Computed values

Q: What does r²SCAN give for beta-LiPb?
A: The net magnetization is 0.00 μ_B/atom.

Task: estimate the r2SCAN+U result for Sr2CuNiO4 in I4/mmm.
Answer: net magnetization 0.12 μ_B/atom

Q: What does r2SCAN+rVV10 give for monoclinic CsTcCl$_{5}$ in C2/m, monoclinic?
A: The net magnetization is 0.00 μ_B/atom.

Q: What does r²SCAN give for trigonal Ti$_{3}$FeCo$_{2}$ in P$\bar{3}$m1, trigonal?
A: The net magnetization is 0.30 μ_B/atom.

Task: estimate the r²SCAN result for monoclinic disulfur dinitride in P2$_{1}$/c, monoclinic.
Answer: net magnetization 0.00 μ_B/atom

Task: estimate the r2SCAN+U result for triclinic Sr$_{3}$Co$_{2}$WO$_{9}$ in P1, triclinic.
Answer: net magnetization 0.00 μ_B/atom

Task: estimate the r2SCAN+U result for LiCrGe2O6 in C2/c.
Answer: net magnetization 0.00 μ_B/atom

Q: What does r²SCAN give for orthorhombic NpMnB$_{4}$ in Cmmm, orthorhombic?
A: The net magnetization is 0.00 μ_B/atom.